Calculations on Ga3Cu3S2O4 in P-1 with PBEsol+D3(BJ) (remark: doubtful: it includes the strain energy of another functional's geometry) yield a CuGaO2–CuGaS2 mixing energy (R-3m endmembers as reference) of 63.57 meV per atom.
Calculations on Ga3Cu3S4O2 in P-1 with PBEsol (remark: doubtful: the cell and its end members may not have kept one structure) yield a CuGaO2–CuGaS2 mixing energy (R-3m endmembers as reference) of 65.59 meV per atom.